First-principles data

Crystal; Symmetry; Method; Cell volume per atom [Å³/atom]
orthorhombic ordered AgGe0.5Si0.5Te2; Fmm2; r2SCAN+rVV10; 29.9
monoclinic In4GaBi3; C2/m; r2SCAN+rVV10; 28.0